Simulation summary

With HSE06, we obtain for NaSr3RuO6 (space group R-3c) an electronic dielectric constant of 4.16, a refractive index n of 2.04, an optical anisotropy Δn of 0.056, a reflectance in the transparent region below the gap of 0.117 and an αel of 18.9 Å³ per formula unit. With HSE06, we obtain for RbCu2I3 (space group Cmcm) an electronic dielectric constant of 3.93, a refractive index n of 1.98, an optical anisotropy Δn of 0.019, a reflectance in the transparent region below the gap of 0.109 and an αel of 23.4 Å³ per formula unit. Calculations on RbLi2(BH4)3 (space group P6222) with HSE06 yield an electronic dielectric constant of 2.38, a refractive index n of 1.54, an optical anisotropy Δn of 0.004, a reflectance in the transparent region below the gap of 0.046 and an αel of 13.5 Å³ per formula unit. With HSE06, we obtain for CaCoRuO6 (space group P312) an electronic dielectric constant of 8.06, a refractive index n of 2.84, an optical anisotropy Δn of 1.058, a reflectance in the transparent region below the gap of 0.230 and an αel of 17.9 Å³ per formula unit. Calculations on CaLu2O4 (space group Pnma) with HSE06 yield an electronic dielectric constant of 3.76, a refractive index n of 1.94, an optical anisotropy Δn of 0.053, a reflectance in the transparent region below the gap of 0.102 and an αel of 10.5 Å³ per formula unit. Calculations on SrLa2Se4 (space group I-42d) with r²SCAN and r²SCAN+rVV10 yield an electronic dielectric constant of 7.43, an ionic dielectric constant of 11.2, a refractive index n of 2.73, an optical anisotropy Δn of 0.014, a reflectance in the transparent region below the gap of 0.215 and an αel of 30.9 Å³ per formula unit. Calculations on LaCrO4 (space group I41/amd) with HSE06 yield an electronic dielectric constant of 3.91, a refractive index n of 1.98, an optical anisotropy Δn of 0.194, a reflectance in the transparent region below the gap of 0.108 and an αel of 10.6 Å³ per formula unit. Calculations on Zn2TeSe (space group R3m) with HSE06 yield an electronic dielectric constant of 6.76, a refractive index n of 2.60, an optical anisotropy Δn of 0.002, a reflectance in the transparent region below the gap of 0.198 and an αel of 15.9 Å³ per formula unit. Calculations on ScSnNbO6 (space group P42nm) with HSE06 yield an electronic dielectric constant of 4.47, a refractive index n of 2.11, an optical anisotropy Δn of 0.120, a reflectance in the transparent region below the gap of 0.128 and an αel of 13.8 Å³ per formula unit. With r2SCAN, we obtain for LiSr3Be3(BO3)3F4 (space group R3m) an electronic dielectric constant of 2.50, an ionic dielectric constant of 4.95, a refractive index n of 1.58, an optical anisotropy Δn of 0.056, a reflectance in the transparent region below the gap of 0.051 and an αel of 20.9 Å³ per formula unit. With HSE06, we obtain for In2WO4 (space group P-3m1) an electronic dielectric constant of 4.73, a refractive index n of 2.18, an optical anisotropy Δn of 0.103, a reflectance in the transparent region below the gap of 0.137 and an αel of 17.9 Å³ per formula unit. Calculations on Th3P4-type Th3Sb4 with HSE06 yield an electronic dielectric constant of 26.0, a refractive index n of 5.10, an optical anisotropy Δn of 0.000, a reflectance in the transparent region below the gap of 0.452 and an αel of 44.6 Å³ per formula unit.